crystal  system  theory  remark  mean segregation energy E_seg per solute atom referenced to the lowest-energy site in bulk RuAl (negative = favorable) [eV]
C at an asymmetric GB (Σ75, 52.2°, (3 -4 0)/(2 -11 10)) in RuAl (CsCl prototype)  most stable arrangement found, 1.5 solute atoms per nm²  PBEsol  not checked against measurements  -1.45